Calculated properties

MoSe3 [Imma]; HSEsol; electronic DOS in a window of about ±0.4 eV centered on the Fermi energy 0.512 states/eV per atom; highest Γ-point phonon frequency of the simulation cell 289.7 1/cm
monoclinic barium strontium molybdenum oxide BaSrMo$_{2}$O$_{8}$ [Pm], -0.8% (100) biaxial strain; PET-OMAD-S (machine-learned potential); energy difference ΔE with respect to the unstrained lattice 0.275 meV atom⁻¹; mean in-plane stress σ$_{∥}$ (positive = tensile) -0.341 GPa